Calculated properties

* orthorhombic CaLa2PtAl3Ge2 [Amm2]: r2SCAN meta-GGA calculated band gap 0.00 eV
* monoclinic Ag2ZnSnSe3S [Cm]: PET-MAD-S 1.6 (machine-learned potential) lowest optical phonon at the zone centre (negative if imaginary) 36.65 cm⁻¹
* hexagonal rubidium barium antimonide (RbBaSb) [P63/mmc]: HSEsol volume 38.9 Å³ per atom
* MgAl5 [P-62m]: AM05 (remark: doubtful) density of states within about 0.2 eV of the Fermi level 0.420 states/eV per atom
* tetragonal hafnium tantalum germanide (HfTaGe) [I4/mmm]: GGA-PBEsol density of states within about 0.4 eV of the Fermi level 0.468 states/eV per atom
* trigonal intermetallic BaScMg2In2 [P-3m1]: HSE06 hybrid DFT lowest optical phonon at the zone centre (negative if imaginary) 63.93 cm⁻¹
* rhombohedral Pb2Ge2SeTe3 [R-3m]: r2SCAN meta-GGA density 7.231 g/cm³, mean distance to the nearest neighbour 3.046 Å, lattice constant a 4.338 Å, lattice constant c 43.18 Å, mean distance from the Ge site to its 6 nearest neighbours 2.955 Å
* LiAg2NbS4 [P-42m]: HSE06 hybrid DFT calculated band gap 2.46 eV
* rhombohedral Sr2SSe [R-3m]: PET-OMAD-S (machine-learned potential) volume 28.2 Å³ per atom
* tetragonal intermetallic MgCdPt2In2 [P-4m2]: r2SCAN+rVV10+SOC density of states within about 0.4 eV of the Fermi level 0.412 states/eV per atom, energy of mixing from MgPtIn and CdPtIn in the F-43m structure -2.508 meV/atom
* trigonal LaInCN2O2 [P3m1], in the LaYCN2O2 lattice: GGA-PBEsol lowest optical phonon at the zone centre (negative if imaginary) 78.23 cm⁻¹, mean electronic relative permittivity 4.944, long-wavelength refractive index (mean over directions) 2.223, birefringence (extraordinary less ordinary index) 0.365
* trigonal ZrW3Se7Te [P3m1]: rVV10 energy of formation -0.52 eV per atom